gaseous In(NCO)3 (name: tris(isocyanato)indium) was studied in G0W0@ωB97X-D3(BJ)//ωB97X-D3(BJ) (remark: not checked against measurements), where its binding energy of occupied level 2 (counted from the highest, with levels of like energy grouped) equals 12.0 eV, its binding energy of occupied level 3 (counted from the highest, with levels of like energy grouped) equals 15.8 eV, its binding energy of occupied level 4 (counted from the highest, with levels of like energy grouped) equals 16.2 eV, its binding energy of occupied level 5 (counted from the highest, with levels of like energy grouped) equals 16.5 eV, its binding energy of occupied level 6 (counted from the highest, with levels of like energy grouped) equals 17.5 eV and its binding energy of occupied level 7 (counted from the highest, with levels of like energy grouped) equals 17.9 eV. gaseous SbH2Ph (name: dihydrido(phenyl)antimony) was studied in G0W0@ωB97X-D3(BJ)//ωB97X-D3(BJ) (remark: not checked against measurements), where its binding energy of occupied level 2 (counted from the highest, with levels of like energy grouped) equals 9.3 eV, its binding energy of occupied level 3 (counted from the highest, with levels of like energy grouped) equals 11.0 eV, its binding energy of occupied level 4 (counted from the highest, with levels of like energy grouped) equals 12.0 eV, its binding energy of occupied level 5 (counted from the highest, with levels of like energy grouped) equals 12.3 eV, its binding energy of occupied level 6 (counted from the highest, with levels of like energy grouped) equals 12.8 eV and its binding energy of occupied level 7 (counted from the highest, with levels of like energy grouped) equals 13.6 eV. Within G0W0@ωB97X-D3(BJ)//ωB97X-D3(BJ), gaseous SnMe3(SiH3) (name: trimethyl(silyl)tin) (remark: not checked against measurements) is found to have a binding energy of occupied level 2 (counted from the highest, with levels of like energy grouped) of 10.2 eV, a binding energy of occupied level 3 (counted from the highest, with levels of like energy grouped) of 12.4 eV, a binding energy of occupied level 4 (counted from the highest, with levels of like energy grouped) of 13.8 eV, a binding energy of occupied level 5 (counted from the highest, with levels of like energy grouped) of 14.2 eV, a binding energy of occupied level 6 (counted from the highest, with levels of like energy grouped) of 14.9 eV and a binding energy of occupied level 7 (counted from the highest, with levels of like energy grouped) of 17.8 eV. Within G0W0@ωB97X-D3(BJ)//ωB97X-D3(BJ), gaseous Ga(OH)3 (name: trihydroxogallium) (remark: not checked against measurements) is found to have a binding energy of occupied level 2 (counted from the highest, with levels of like energy grouped) of 12.6 eV, a binding energy of occupied level 3 (counted from the highest, with levels of like energy grouped) of 12.8 eV, a binding energy of occupied level 4 (counted from the highest, with levels of like energy grouped) of 13.6 eV, a binding energy of occupied level 5 (counted from the highest, with levels of like energy grouped) of 16.7 eV, a binding energy of occupied level 6 (counted from the highest, with levels of like energy grouped) of 17.8 eV and a binding energy of occupied level 7 (counted from the highest, with levels of like energy grouped) of 27.1 eV. gaseous ZnMe(dmp) (name: (3-dimethylaminopropyl)(methyl)zinc) was studied in G0W0@ωB97X-D3(BJ)//ωB97X-D3(BJ) (remark: not checked against measurements), where its binding energy of occupied level 2 (counted from the highest, with levels of like energy grouped) equals 8.9 eV, its binding energy of occupied level 3 (counted from the highest, with levels of like energy grouped) equals 10.8 eV, its binding energy of occupied level 4 (counted from the highest, with levels of like energy grouped) equals 11.6 eV, its binding energy of occupied level 5 (counted from the highest, with levels of like energy grouped) equals 11.9 eV, its binding energy of occupied level 6 (counted from the highest, with levels of like energy grouped) equals 12.8 eV and its binding energy of occupied level 7 (counted from the highest, with levels of like energy grouped) equals 13.1 eV. gaseous GaBr (name: gallium monobromide) was studied in G0W0@ωB97X-D3(BJ)//ωB97X-D3(BJ) (remark: not checked against measurements), where its binding energy of occupied level 2 (counted from the highest, with levels of like energy grouped) equals 10.5 eV, its binding energy of occupied level 3 (counted from the highest, with levels of like energy grouped) equals 13.7 eV, its binding energy of occupied level 4 (counted from the highest, with levels of like energy grouped) equals 23.2 eV, its binding energy of occupied level 5 (counted from the highest, with levels of like energy grouped) equals 26.8 eV and its binding energy of occupied level 6 (counted from the highest, with levels of like energy grouped) equals 27.1 eV. Within G0W0@ωB97X-D3(BJ)//ωB97X-D3(BJ), gaseous SnF2(NH2)2 (name: diamidodifluorotin) (remark: not checked against measurements) is found to have a binding energy of occupied level 2 (counted from the highest, with levels of like energy grouped) of 13.6 eV, a binding energy of occupied level 3 (counted from the highest, with levels of like energy grouped) of 14.3 eV, a binding energy of occupied level 4 (counted from the highest, with levels of like energy grouped) of 15.2 eV, a binding energy of occupied level 5 (counted from the highest, with levels of like energy grouped) of 15.3 eV, a binding energy of occupied level 6 (counted from the highest, with levels of like energy grouped) of 17.4 eV and a binding energy of occupied level 7 (counted from the highest, with levels of like energy grouped) of 18.1 eV. gaseous GaH(NMe3) (name: hydrido(trimethylamine)gallium) was studied in G0W0@ωB97X-D3(BJ)//ωB97X-D3(BJ) (remark: not checked against measurements), where its binding energy of occupied level 2 (counted from the highest, with levels of like energy grouped) equals 9.8 eV, its binding energy of occupied level 3 (counted from the highest, with levels of like energy grouped) equals 12.5 eV, its binding energy of occupied level 4 (counted from the highest, with levels of like energy grouped) equals 13.6 eV, its binding energy of occupied level 5 (counted from the highest, with levels of like energy grouped) equals 13.9 eV, its binding energy of occupied level 6 (counted from the highest, with levels of like energy grouped) equals 14.7 eV and its binding energy of occupied level 7 (counted from the highest, with levels of like energy grouped) equals 16.6 eV. gaseous AlMe2(OiPr) (name: isopropoxodimethylaluminium (DMAI)) was studied in G0W0@ωB97X-D3(BJ)//ωB97X-D3(BJ) (remark: not checked against measurements), where its binding energy of occupied level 2 (counted from the highest, with levels of like energy grouped) equals 10.3 eV, its binding energy of occupied level 3 (counted from the highest, with levels of like energy grouped) equals 10.7 eV, its binding energy of occupied level 4 (counted from the highest, with levels of like energy grouped) equals 12.1 eV, its binding energy of occupied level 5 (counted from the highest, with levels of like energy grouped) equals 12.7 eV, its binding energy of occupied level 6 (counted from the highest, with levels of like energy grouped) equals 13.0 eV and its binding energy of occupied level 7 (counted from the highest, with levels of like energy grouped) equals 13.7 eV. Within G0W0@ωB97X-D3(BJ)//ωB97X-D3(BJ), gaseous InMe(NH3) (name: ammine(methyl)indium) (remark: not checked against measurements) is found to have a binding energy of occupied level 2 (counted from the highest, with levels of like energy grouped) of 10.4 eV, a binding energy of occupied level 3 (counted from the highest, with levels of like energy grouped) of 12.6 eV, a binding energy of occupied level 4 (counted from the highest, with levels of like energy grouped) of 12.9 eV, a binding energy of occupied level 5 (counted from the highest, with levels of like energy grouped) of 12.9 eV, a binding energy of occupied level 6 (counted from the highest, with levels of like energy grouped) of 17.4 eV and a binding energy of occupied level 7 (counted from the highest, with levels of like energy grouped) of 20.7 eV. Within G0W0@ωB97X-D3(BJ)//ωB97X-D3(BJ), gaseous AlBr3(SMe2) (name: tribromo(dimethyl sulfide)aluminium) (remark: not checked against measurements) is found to have a binding energy of occupied level 2 (counted from the highest, with levels of like energy grouped) of 10.5 eV, a binding energy of occupied level 3 (counted from the highest, with levels of like energy grouped) of 10.8 eV, a binding energy of occupied level 4 (counted from the highest, with levels of like energy grouped) of 11.5 eV, a binding energy of occupied level 5 (counted from the highest, with levels of like energy grouped) of 12.1 eV, a binding energy of occupied level 6 (counted from the highest, with levels of like energy grouped) of 13.1 eV and a binding energy of occupied level 7 (counted from the highest, with levels of like energy grouped) of 14.3 eV. gaseous GaH3(PMe3) (name: trihydrido(trimethylphosphine)gallium) was studied in G0W0@ωB97X-D3(BJ)//ωB97X-D3(BJ) (remark: not checked against measurements), where its binding energy of occupied level 2 (counted from the highest, with levels of like energy grouped) equals 9.8 eV, its binding energy of occupied level 3 (counted from the highest, with levels of like energy grouped) equals 12.8 eV, its binding energy of occupied level 4 (counted from the highest, with levels of like energy grouped) equals 14.3 eV, its binding energy of occupied level 5 (counted from the highest, with levels of like energy grouped) equals 14.5 eV, its binding energy of occupied level 6 (counted from the highest, with levels of like energy grouped) equals 15.0 eV and its binding energy of occupied level 7 (counted from the highest, with levels of like energy grouped) equals 15.7 eV. gaseous SnH2(NMe2)2 (name: bis(dimethylamido)dihydridotin) was studied in G0W0@ωB97X-D3(BJ)//ωB97X-D3(BJ) (remark: not checked against measurements), where its binding energy of occupied level 2 (counted from the highest, with levels of like energy grouped) equals 8.4 eV, its binding energy of occupied level 3 (counted from the highest, with levels of like energy grouped) equals 11.1 eV, its binding energy of occupied level 4 (counted from the highest, with levels of like energy grouped) equals 11.6 eV, its binding energy of occupied level 5 (counted from the highest, with levels of like energy grouped) equals 11.9 eV, its binding energy of occupied level 6 (counted from the highest, with levels of like energy grouped) equals 12.9 eV and its binding energy of occupied level 7 (counted from the highest, with levels of like energy grouped) equals 13.7 eV. gaseous InH(OMe)2 (name: hydridodimethoxoindium) was studied in G0W0@ωB97X-D3(BJ)//ωB97X-D3(BJ) (remark: not checked against measurements), where its binding energy of occupied level 2 (counted from the highest, with levels of like energy grouped) equals 10.1 eV, its binding energy of occupied level 3 (counted from the highest, with levels of like energy grouped) equals 10.3 eV, its binding energy of occupied level 4 (counted from the highest, with levels of like energy grouped) equals 10.7 eV, its binding energy of occupied level 5 (counted from the highest, with levels of like energy grouped) equals 12.8 eV, its binding energy of occupied level 6 (counted from the highest, with levels of like energy grouped) equals 14.1 eV and its binding energy of occupied level 7 (counted from the highest, with levels of like energy grouped) equals 14.5 eV. Within G0W0@ωB97X-D3(BJ)//ωB97X-D3(BJ), gaseous Sb(SiH3)3 (name: tris(silyl)antimony) (remark: not checked against measurements) is found to have a binding energy of occupied level 2 (counted from the highest, with levels of like energy grouped) of 9.9 eV, a binding energy of occupied level 3 (counted from the highest, with levels of like energy grouped) of 12.4 eV, a binding energy of occupied level 4 (counted from the highest, with levels of like energy grouped) of 12.9 eV, a binding energy of occupied level 5 (counted from the highest, with levels of like energy grouped) of 13.2 eV, a binding energy of occupied level 6 (counted from the highest, with levels of like energy grouped) of 15.9 eV and a binding energy of occupied level 7 (counted from the highest, with levels of like energy grouped) of 17.8 eV. Within G0W0@ωB97X-D3(BJ)//ωB97X-D3(BJ), gaseous SnMe(NH2)3 (name: triamido(methyl)tin) (remark: not checked against measurements) is found to have a binding energy of occupied level 2 (counted from the highest, with levels of like energy grouped) of 9.5 eV, a binding energy of occupied level 3 (counted from the highest, with levels of like energy grouped) of 10.3 eV, a binding energy of occupied level 4 (counted from the highest, with levels of like energy grouped) of 11.3 eV, a binding energy of occupied level 5 (counted from the highest, with levels of like energy grouped) of 12.4 eV, a binding energy of occupied level 6 (counted from the highest, with levels of like energy grouped) of 13.0 eV and a binding energy of occupied level 7 (counted from the highest, with levels of like energy grouped) of 14.4 eV.